K2NiF4-type calcium orthogermanate (I4/mmm) was studied in DFT (r2SCAN), where its electron density of states mass equals 0.46 m_e, its effective density of conduction states at 300 K equals 7.7e+18 per cm³, its distance to the next conduction band equals 1.47 eV, its hole mass equals 1.4 m_e, its hole density of states mass equals 3.0 m_e and its effective density of valence states at 300 K equals 1.3e+20 per cm³. Mg2SBr2 (P-3m1) was studied in r²SCAN+rVV10, where its energy above hull equals 8 meV/atom, its cohesive energy equals 3.63 eV/atom and its density equals 3.52 g/cm³. C16H40Br6Mg4O5 (I-4) was studied in r²SCAN+rVV10, where its formation energy equals -0.54 eV/atom. C6H18MgN4O12S2 (P-1) was studied in hybrid DFT (HSE06), where its computed band gap equals 6.17 eV.